r2SCAN meta-GGA gives NiCa2B10 (Pbam) an Im ε_inter at ħω = 0.5 eV of 5.6, an Im ε_inter at ħω = 0.75 eV of 2.7, an Im ε_inter at ħω = 1 eV of 2.8, an Im ε_inter at ħω = 1.25 eV of 5.5, an Im ε_inter at ħω = 1.5 eV of 13 and an Im ε_inter at ħω = 2 eV of 18.

r2SCAN meta-GGA predicts that Na2PbO2 (Pbcn) has an energy offset between the first and second valence bands of 0.00 eV.

r2SCAN meta-GGA predicts that VPdSi (Pnma) has a mean Bader effective charge QB of V of 1.09 e, a mean Bader effective charge QB of Pd of -1.05 e and a mean Bader effective charge QB of Si of -0.04 e.

r2SCAN meta-GGA predicts that Cu6Ca2P5 (I4/mmm) has a ħω_p of 3.04 eV, a root mean square (RMS) electron velocity on the Fermi surface of 5.53 ×10⁵ m/s, a ρ0 × λ of 31.9 ×10⁻¹⁶ Ω m², a plasma frequency along the direction where it is lowest of 2.17 eV, a maximum plasma frequency of 3.39 eV and a resistivity × MFP along the best axis of 26.4 ×10⁻¹⁶ Ω m².